Calculated properties

compound, space group, functional, formation energy [eV per atom], experimental value
Cs₂HgBe₁₁NiHf₁₂Te₁₂, No. 1, r2SCAN+rVV10, -0.68, -
CdSiF₆, No. 148, r2SCAN meta-GGA, -3.09, -
PbAs₄O₁₂, No. 148, r2SCAN meta-GGA, -1.17, -
Pd₂AuAl, No. 139, r2SCAN meta-GGA, -0.56, -
Al5GeP4, R3m, DFT (PBEsol), -0.40, -
Bi₃₁CmO₁₆Se₃₂, No. 99, r2SCAN+rVV10, -0.79, -
tetragonal CrB, I41/amd, r2SCAN meta-GGA, -0.42, CrB (Cmcm): formation enthalpy -75.3 kJ/mol (298.15 K)
Ba₅Ta₂O₁₀, No. 40, r2SCAN meta-GGA, -3.17, -
Ca₂Lu₂Si₂O₉, No. 14, r2SCAN meta-GGA, -3.48, -
YSc₂Ga₄, No. 139, r2SCAN meta-GGA, -0.67, -
NbMo₆S₈, No. 2, r2SCAN meta-GGA, -0.82, -
AuReN₂, No. 187, r2SCAN meta-GGA, -0.04, -
TcSi2CN3, Pnma, r2SCAN meta-GGA, -0.68, -
Rb₂AgVSe₄, No. 70, r2SCAN+rVV10, -0.84, -
cubic π-SnS, -, r2SCAN+rVV10, -0.52, "SnS (Pnma): formation enthalpy -100 kJ/mol, or -0.518 eV/atom (298 K)"
InSbSe, P3m1, r2SCAN+rVV10, -0.41, -